Simulation summary

formula; symmetry; method; result
Sr3Ga2Ge2; C2/m; DFT (r2SCAN); "electrons per atom (filled shells, Ga 4s) 1.2; band centre from the Fermi level (filled shells, Ga 4s) -6.58 eV; electrons per atom (filled shells, Ga 4p) 2.6; band centre from the Fermi level (filled shells, Ga 4p) -2.41 eV; electrons per atom (filled shells, Ge 4s) 1.6; band centre from the Fermi level (filled shells, Ge 4s) -8.08 eV"
Co₅RhGa₆; Cmmm, no. 65; DFT (r2SCAN); "electrons per atom (filled shells, Ga 4p) 2.3; band centre from the Fermi level (filled shells, Ga 4p) -4.61 eV"
La7Sn3; C2/m; DFT (r2SCAN); "electrons per atom (filled shells, Sn 5p) 2.8; band centre from the Fermi level (filled shells, Sn 5p) -1.86 eV"
Ti₃Au₂In₃; P-62m, no. 189; DFT (r2SCAN); "electrons per atom (filled shells, Ti 3d) 2.9; band centre from the Fermi level (filled shells, Ti 3d) -1.80 eV; electrons per atom (filled shells, Au 5d) 9.5; band centre from the Fermi level (filled shells, Au 5d) -5.62 eV; electrons per atom (filled shells, In 5s) 1.2; band centre from the Fermi level (filled shells, In 5s) -6.16 eV"
Zr2Rh3Cu; P-3m1; DFT (r2SCAN); "electrons per atom (filled shells, Zr 4d) 2.9; band centre from the Fermi level (filled shells, Zr 4d) -3.37 eV; electrons per atom (filled shells, Rh 4d) 8.4; band centre from the Fermi level (filled shells, Rh 4d) -3.18 eV; electrons per atom (filled shells, Cu 3d) 9.7; band centre from the Fermi level (filled shells, Cu 3d) -2.79 eV"
CsMnPO3F3; P21; r²SCAN+U; "electrons per atom (filled shells, O 2p) 5.1; band centre from the valence band top (filled shells, O 2p) -3.24 eV; electrons per atom (filled shells, F 2p) 5.6; band centre from the valence band top (filled shells, F 2p) -3.89 eV"
Ni₂AlSi; P4/mmm, no. 123; DFT (r2SCAN); "electrons per atom (filled shells, Ni 3d) 8.9; band centre from the Fermi level (filled shells, Ni 3d) -2.86 eV; electrons per atom (filled shells, Al 3p) 2.5; band centre from the Fermi level (filled shells, Al 3p) -4.84 eV; electrons per atom (filled shells, Si 3p) 3.0; band centre from the Fermi level (filled shells, Si 3p) -5.82 eV"
HfTi₃Al₂; P-3m1, no. 164; DFT (r2SCAN); "electrons per atom (filled shells, Hf 5d) 3.2; band centre from the Fermi level (filled shells, Hf 5d) -1.68 eV; electrons per atom (filled shells, Ti 3d) 2.9; band centre from the Fermi level (filled shells, Ti 3d) -1.21 eV; electrons per atom (filled shells, Al 3p) 2.5; band centre from the Fermi level (filled shells, Al 3p) -2.24 eV"
BaPd3Bi; Imma; r²SCAN+rVV10; "electrons per atom (filled shells, Bi 6p) 3.7; band centre from the Fermi level (filled shells, Bi 6p) -3.19 eV"
La2SnSi; P21/m; DFT (r2SCAN); "electrons per atom (filled shells, La 5d) 2.2; band centre from the Fermi level (filled shells, La 5d) -1.82 eV; electrons per atom (filled shells, La 4f) 0.1; band centre from the Fermi level (filled shells, La 4f) -1.58 eV; electrons per atom (filled shells, Sn 5s) 1.3; band centre from the Fermi level (filled shells, Sn 5s) -7.50 eV"
ScRu₆P₄; P-6m2, no. 187; DFT (r2SCAN); "electrons per atom (filled shells, Sc 3d) 1.8; band centre from the Fermi level (filled shells, Sc 3d) -2.57 eV; electrons per atom (filled shells, Ru 4d) 7.3; band centre from the Fermi level (filled shells, Ru 4d) -2.87 eV; electrons per atom (filled shells, P 3p) 3.4; band centre from the Fermi level (filled shells, P 3p) -5.20 eV"
LaPt₄Si; Cmcm, no. 63; DFT (r2SCAN); "electrons per atom (filled shells, Si 3p) 2.7; band centre from the Fermi level (filled shells, Si 3p) -5.42 eV"